Computed values

formula & symmetry & system & theory & remark & vacuum work function [eV] \\
\hline
rhombohedral La4Zn3Ga & No. 166 & (11-20) surface plane, film 13.1 angstroms in thickness & HISS & doubtful: the cell's symmetry or starting geometry may have kept it from a lower structure & 3.1 \\